| Formula | Case | Theory | Remark | Molecular desorption activation energy from the local Arrhenius slope at 250 °C [eV] | log10 of the molecular desorption rate constant in s⁻¹ at 150 °C | log10 of the molecular desorption rate constant in s⁻¹ at 250 °C | log10 of the molecular desorption rate constant in s⁻¹ at 350 °C |
|---|---|---|---|---|---|---|---|
| methyl-terminated amorphous SiO₂ with residual OH (2.8 Si-CH₃ and 1.4 OH per nm²), a model of SiOCH | RuO4 adsorbed on a full inhibitor layer of butanoic acid (bound by nPrCOOH + OH* → C4H7O2* + H2O; 0.7 per nm²), 1.45 nm² surface unit cell | transition-state theory on optB88-vdW//r²SCAN+rVV10 | not checked against measurements; one patch of a glass that a learned potential made; the slab may have a lower form; with estimated vibrations | 0.34 | 11.3 | 12.1 | 12.6 |